With HSE06, we obtain for PdZrSb in Pnma, No. 62 an E_form of -0.95 eV atom⁻¹.